Computed values

Tl<sub>3</sub>BiCl<sub>6</sub> (Fm-3m); LDA; hole eff. mass (directional harmonic avg.) 0.100 m_0